Calculated properties

crystal & symmetry & method & remark & heat of formation [eV atom⁻¹] \\
\hline
HfTiCrN$_3$ & P3m1 & DFT (r2SCAN) & doubtful: it includes the strain energy of another functional's geometry & -1.55 \\
Ni$_5$S$_8$ & C2/m & PET-OMat-S (machine-learned potential) & - & -0.27 \\
IrPtSi2 & Pmn21 & DFT (LDA) & - & -0.79 \\
TiZrHfN$_3$ & P3m1 & DFT-PBEsol & - & -1.94 \\